[r2SCAN] orthorhombic Cs₂CrO₂ (space group Cmcm): largest site-resolved magnetic moment = 2.77 μ_B, μ0M = 0.00 T, lowest energy among non-FM spin configurations, referenced to FM = -14 meV per magnetic atom